DFT results

| Crystal | Space group | Functional | Density of states within about 0.4 eV of the Fermi level [states/eV per atom] |
|---|---|---|---|
| Ti3HfCN3 | Pm-3m | r2SCAN meta-GGA | 0.373 |